First-principles data

rhombohedral La-Pt compound La4Pt3 [R-3c] was studied in DFT (r2SCAN), where its contrast of the reflectance between polarisations at 350 nm equals 0 points.